First-principles data

## tetragonal calcium titanate
r2SCAN results
remark: doubtful
hole eff. mass (directional harmonic avg.): 1.897 mₑ